Computed values

NbCa$_{5}$N$_{5}$ (space group Pbcm) by DFT (r2SCAN) → LTC in the direction of easiest heat flow at 300 K from the phonon Boltzmann equation at the r2SCAN level 5.24 W/m·K